Calculated properties

r2SCAN meta-GGA run on Nb2Ge (Pnma, no. 62) finished: E_f = -0.52 eV atom⁻¹
r²SCAN+rVV10 run on Ba3Nb4O12 (Im-3m) finished: E_f = -3.17 eV atom⁻¹
r2SCAN meta-GGA run on Hf2Ga3C4 (P63/mmc) finished: E_f = -0.20 eV atom⁻¹
r2SCAN meta-GGA run on Zr6Pb2O (P4/mnc, no. 128) finished: E_f = -0.77 eV atom⁻¹